Calculated properties

clean rutile SnO2(110), ordered monolayer of the phosphonic acid C7H9O3P (R-PO(OH)2 → RPO3H* + H*, R = benzyl, H* on a surface anion), grafting density 4.66 molecules/nm², 2 per simulation cell by r²SCAN+rVV10 on rev-vdW-DF2 geometries (remark: this kind of calculation missed its lab check; sensitive to the slab's thickness; such changes were mostly too negative; not every molecule is bonded to the surface; a proton has passed between the heads, so the equation gives their average form; may be far off, as the layer closes the slab's gap) → work function shift ΔΦ on coating (vacuum-level step, excluding band bending) -0.91 eV
bare Ir(111) substrate, ordered monolayer of the phosphonic acid C12H24F3O3P (R-PO(OH)2 → RPO3H* + ½ H2, R = 12,12,12-trifluorododecyl), grafting density 4.49 molecules/nm², 2 per simulation cell by optB88-vdW on rev-vdW-DF2 geometries (remark: this kind of calculation missed its lab check; such changes were mostly too negative; noisy by about 0.05 eV) → Φ_coated − Φ_uncoated -0.30 eV
adsorbate-free AlN(10-10), ordered monolayer of the phosphonic acid C6H2F5O3P (R-PO(OH)2 → RPO3H* + H*, R = pentafluorophenyl, H* on a surface anion), grafting density 3.24 molecules/nm², 2 per simulation cell by r²SCAN+rVV10 on rev-vdW-DF2 geometries (remark: this kind of calculation missed its lab check; such changes were mostly too negative; protons moved, so the layer isn't quite the equation's product) → work function shift ΔΦ on coating (vacuum-level step, excluding band bending) 2.40 eV
bare NiAl(110), ordered monolayer of the carboxylic acid C12H25NO2 (R-COOH → RCOO* + ½ H2, R = 11-aminoundecyl), 3.46 molecules per nm², 2 per cell by r²SCAN+rVV10 on rev-vdW-DF2 geometries (remark: this kind of calculation missed its lab check; such changes were mostly too negative) → Φ_coated − Φ_uncoated -2.44 eV